ScGe2TaO8 (I-4m2) by DFT (r2SCAN) (remark: signs depend on the cell's orientation) → ions' part of the Pockels coefficient (r51) -1.89 pm/V, ions' part of the Pockels coefficient (r13) -0.68 pm/V
cubic RbMgBO3 (P213) by DFT (r2SCAN) (remark: signs depend on the cell's orientation) → ions' part of the Pockels coefficient (r41) 0.02 pm/V
orthorhombic silicon phosphide by r2SCAN and r2SCAN+rVV10 (remark: signs depend on the cell's orientation) → ions' part of the Pockels coefficient (r42) -0.01 pm/V, ions' part of the Pockels coefficient (r23) 0.03 pm/V, ions' part of the Pockels coefficient (r51) -0.02 pm/V, ions' part of the Pockels coefficient (r13) 0.00 pm/V, ions' part of the Pockels coefficient (r33) -0.02 pm/V
Li3AlGeO5 (Pna21) by DFT (r2SCAN) (remark: signs depend on the cell's orientation) → ions' part of the Pockels coefficient (r33) 1.50 pm/V, ions' part of the Pockels coefficient (r42) -0.51 pm/V, ions' part of the Pockels coefficient (r23) -0.30 pm/V, ions' part of the Pockels coefficient (r51) -0.44 pm/V, ions' part of the Pockels coefficient (r13) -0.33 pm/V
Be2Ge2AsP3 (C2) by DFT (r2SCAN) (remark: signs depend on the cell's orientation) → ions' part of the Pockels coefficient (r12) 0.28 pm/V, ions' part of the Pockels coefficient (r61) 0.32 pm/V, ions' part of the Pockels coefficient (r41) -0.09 pm/V, ions' part of the Pockels coefficient (r43) -0.16 pm/V, ions' part of the Pockels coefficient (r52) -0.17 pm/V, ions' part of the Pockels coefficient (r32) -0.22 pm/V
anatase-type tantalum oxynitride by DFT (r2SCAN) (remark: signs depend on the cell's orientation) → ions' part of the Pockels coefficient (r13) -5.40 pm/V, ions' part of the Pockels coefficient (r51) -4.32 pm/V, ions' part of the Pockels coefficient (r33) -3.71 pm/V
tetragonal ZnAlBS4 (I-4) by DFT (r2SCAN) (remark: signs depend on the cell's orientation) → ions' part of the Pockels coefficient (r41) 0.41 pm/V, ions' part of the Pockels coefficient (r63) -0.36 pm/V, ions' part of the Pockels coefficient (r51) 0.11 pm/V, ions' part of the Pockels coefficient (r13) -0.08 pm/V
orthorhombic SbO(AsO4) (P212121) by DFT (r2SCAN) (remark: signs depend on the cell's orientation) → ions' part of the Pockels coefficient (r63) -0.40 pm/V, ions' part of the Pockels coefficient (r52) 0.34 pm/V, ions' part of the Pockels coefficient (r41) 0.18 pm/V
Ga7AlAs8 (F-43m) by DFT (r2SCAN) (remark: signs depend on the cell's orientation) → ions' part of the Pockels coefficient (r41) -0.93 pm/V
hexagonal tellurium trioxide (P6322) by DFT (r2SCAN) (remark: signs depend on the cell's orientation) → ions' part of the Pockels coefficient (r41) 0.41 pm/V
beta-copper(I) tetraiodomercurate(II) (I-42m) by r2SCAN and r2SCAN+rVV10 (remark: signs depend on the cell's orientation) → ions' part of the Pockels coefficient (r41) 5.25 pm/V, ions' part of the Pockels coefficient (r63) 4.39 pm/V
trigonal zinc sulfide (P3m1) by DFT (r2SCAN) (remark: signs depend on the cell's orientation) → ions' part of the Pockels coefficient (r33) -0.52 pm/V, ions' part of the Pockels coefficient (r13) 0.27 pm/V, ions' part of the Pockels coefficient (r51) 0.27 pm/V, ions' part of the Pockels coefficient (r22) 0.23 pm/V
hexagonal NaHg2O2I (P6222) by DFT (r2SCAN) (remark: signs depend on the cell's orientation) → ions' part of the Pockels coefficient (r41) -0.02 pm/V
tetragonal Sr2Ag2SeSF2 (P4mm) by DFT (r2SCAN) (remark: signs depend on the cell's orientation) → ions' part of the Pockels coefficient (r33) 0.50 pm/V, ions' part of the Pockels coefficient (r13) -0.03 pm/V, ions' part of the Pockels coefficient (r51) 0.16 pm/V
monoclinic molybdenum dibromide dioxide (Cc) by r2SCAN and r2SCAN+rVV10 (remark: signs depend on the cell's orientation) → ions' part of the Pockels coefficient (r33) -14.7 pm/V, ions' part of the Pockels coefficient (r31) 3.56 pm/V, ions' part of the Pockels coefficient (r53) 2.91 pm/V, ions' part of the Pockels coefficient (r13) -3.63 pm/V, ions' part of the Pockels coefficient (r42) -0.05 pm/V, ions' part of the Pockels coefficient (r23) 0.87 pm/V
SrAsO3 (P1) by DFT (r2SCAN) (remark: signs depend on the cell's orientation) → ions' part of the Pockels coefficient (r41) -1.98 pm/V, ions' part of the Pockels coefficient (r52) -0.90 pm/V, ions' part of the Pockels coefficient (r63) -0.75 pm/V, ions' part of the Pockels coefficient (r32) 0.68 pm/V, ions' part of the Pockels coefficient (r62) -0.40 pm/V, ions' part of the Pockels coefficient (r11) 0.79 pm/V
orthorhombic Ba2MgP2 (Cmc21) by r2SCAN and r2SCAN+rVV10 (remark: signs depend on the cell's orientation) → ions' part of the Pockels coefficient (r33) -2.75 pm/V, ions' part of the Pockels coefficient (r42) 1.74 pm/V, ions' part of the Pockels coefficient (r23) 1.67 pm/V, ions' part of the Pockels coefficient (r13) 0.80 pm/V, ions' part of the Pockels coefficient (r51) 0.58 pm/V
CsDySiS4 (P212121) by r2SCAN and r2SCAN+rVV10 (remark: signs depend on the cell's orientation) → ions' part of the Pockels coefficient (r52) 0.53 pm/V, ions' part of the Pockels coefficient (r63) 0.16 pm/V, ions' part of the Pockels coefficient (r41) 0.10 pm/V
orthorhombic SrZnF4 (Cmc21) by DFT (r2SCAN) (remark: signs depend on the cell's orientation) → ions' part of the Pockels coefficient (r42) 2.64 pm/V, ions' part of the Pockels coefficient (r23) 1.24 pm/V, ions' part of the Pockels coefficient (r33) -0.86 pm/V, ions' part of the Pockels coefficient (r13) -0.57 pm/V, ions' part of the Pockels coefficient (r51) 0.10 pm/V
tetragonal Cu2GaAlSe4 (I-4) by DFT (r2SCAN) (remark: signs depend on the cell's orientation) → ions' part of the Pockels coefficient (r41) 0.63 pm/V, ions' part of the Pockels coefficient (r63) 0.54 pm/V, ions' part of the Pockels coefficient (r13) -0.08 pm/V, ions' part of the Pockels coefficient (r51) -0.09 pm/V
tetragonal Cu2BeSiS4 (I-42m) by DFT (r2SCAN) (remark: signs depend on the cell's orientation) → ions' part of the Pockels coefficient (r63) -0.03 pm/V, ions' part of the Pockels coefficient (r41) -0.33 pm/V
orthorhombic BaSr2MoN4 (Pmn21) by DFT (r2SCAN) (remark: signs depend on the cell's orientation) → ions' part of the Pockels coefficient (r33) 4.38 pm/V, ions' part of the Pockels coefficient (r23) -1.12 pm/V, ions' part of the Pockels coefficient (r13) -0.76 pm/V, ions' part of the Pockels coefficient (r51) -0.66 pm/V, ions' part of the Pockels coefficient (r42) -0.39 pm/V
tetragonal indium(III) telluride (I41md) by r2SCAN and r2SCAN+rVV10 (remark: signs depend on the cell's orientation) → ions' part of the Pockels coefficient (r33) -0.50 pm/V, ions' part of the Pockels coefficient (r13) 0.41 pm/V, ions' part of the Pockels coefficient (r51) -1.16 pm/V
RbLiMoO4 (Cc) by DFT (r2SCAN) (remark: signs depend on the cell's orientation) → ions' part of the Pockels coefficient (r62) 0.53 pm/V, ions' part of the Pockels coefficient (r33) 0.29 pm/V, ions' part of the Pockels coefficient (r53) -0.43 pm/V, ions' part of the Pockels coefficient (r31) -0.18 pm/V, ions' part of the Pockels coefficient (r51) -0.24 pm/V, ions' part of the Pockels coefficient (r23) -0.31 pm/V